At the r²SCAN level, the (010) surface of Ag7Cu3 (space group Amm2) (6.0 Å film) (remark: doubtful) shows a near-Fermi-level density of states (DOS, window half-width ≈ 0.2 eV) of 0.329 states/eV per atom.

At the HISS level, the (101) surface plane of tetragonal Mo<sub>4</sub>Rh<sub>5</sub>Zn (space group P4/mmm, no. 123) (film thickness 5.4 Å) shows a near-Fermi-level density of states (DOS, window half-width ≈ 0.2 eV) of 0.569 states/eV per atom.

According to vdW-DF2, a (110)-oriented film of Ag<sub>3</sub>CuAl<sub>2</sub> (~9 Å thick, indexed on the ordered crystal's axes) (remark: doubtful) has a near-Fermi-level density of states (DOS, window half-width ≈ 0.2 eV) of 0.321 states/eV per atom.

According to HISS, tetragonal NbRh<sub>4</sub>Al<sub>5</sub> (space group P4/mmm, no. 123) has a near-Fermi-level density of states (DOS, window half-width ≈ 0.2 eV) of 0.220 states/eV per atom.

According to HSE12+SOC, the (001) surface plane of orthorhombic WMo<sub>2</sub>Si<sub>6</sub> (space group Fmmm, no. 69) (film thickness 13.6 Å) has a near-Fermi-level density of states (DOS, window half-width ≈ 0.2 eV) of 0.150 states/eV per atom.

According to HSE12s, the (110) surface plane of cubic MgAg<sub>2</sub>Cu (space group Fm-3m, no. 225) (film thickness 8.9 Å) has a near-Fermi-level density of states (DOS, window half-width ≈ 0.2 eV) of 0.338 states/eV per atom.

According to HSE, a (0001)-oriented film of CoCu<sub>4</sub> (≈10-Å-thick layer, film plane {111} in the underlying cubic frame, outermost Cu exchanged for Ag) has a near-Fermi-level density of states (DOS, window half-width ≈ 0.2 eV) of 0.248 states/eV per atom, a spin polarization P close to the Fermi level of -2.09 % and a maximum local spin moment of 2.115 μB.

At the HSE level, hexagonal MgCu<sub>2</sub>In (space group P6<sub>3</sub>/mmc, no. 194) shows a near-Fermi-level density of states (DOS, window half-width ≈ 0.2 eV) of 0.252 states/eV per atom.